DFT results

At the rev-vdW-DF2 level, an ordered monolayer of the phosphonic acid C11H26NO3P (R-PO(OH)2 → RPO3H* + ½ H2, R = 11-aminoundecyl) on unmodified TiN (100) surface (areal density 3.74 nm⁻², 1-molecule supercell) shows a gauche defect count of the molecular tails of 0 per cell, an average number of bonds to the surface of 2 per molecule and a bond length ⟨r(O_mol–Ti_surf)⟩ of 2.07 Å.

At the r2SCAN+rVV10 on rev-vdW-DF2 geometries level, an ordered monolayer of the thiol C12H23F3S (R-SH → RS* + H*, R = 12,12,12-trifluorododecyl, H* on a surface anion) on unmodified AlN (10$\bar{1}$0) surface (areal density 4.32 nm⁻², 2-molecule supercell) (remark: this kind of calculation missed its lab check; such changes were mostly too negative) shows a WF shift vs. uncoated substrate (flat-band vacuum-level step) of 1.46 eV.

According to rev-vdW-DF2, (dimethylamino)silane (DMAS) adsorbed on the bare RuO$_2$(110) surface (intact molecule, surface coverage 0.85 nm^-2) (remark: the same calculation in r2SCAN+rVV10 missed its lab check; at best metastable, as a reacted form is lower in r2SCAN+rVV10) has an adsorption energy (negative if bound) of -1.76 eV.

According to r2SCAN-D4/SMD//B3LYP-D4, the cleavage of the Si–Si bond in the Si cluster model Si(SiH$_3$)$_2$(OH)-SiH$_3$ by aqueous OH⁻ (1 M etchant, 4 more waters treated explicitly, associative channel) (remark: this method missed its lab check) has an overall free-energy barrier ΔG‡ (25 °C, largest climb from the reactants or any earlier minimum) of 56.5 kJ/mol and a lg(k/s⁻¹) per bond from Eyring theory at 25 °C and c(etchant) = 1 mol/L of 2.9.